First-principles data

[rev-vdW-DF2] Ta2AlC MAX phase [P6_3/mmc, No. 194]: density of states within about 0.2 eV of the Fermi level = 0.340 states/eV per atom